Computed values

Formula, Symmetry, System, Theory, Remark, Result
ordered Ga₀.₇₅Al₀.₂₅P, P-43m, "K_Ga, an ordered alloy", r2SCAN, this charge state isn't settled, "Q_Bader(K), q = +1 0.75 e"
wurtzite BeO, P6₃mc, Kᵢ, r2SCAN, "this charge state isn't settled; may be far off, from a poor partition", "Q_Bader(K), q = -1 0.70 e"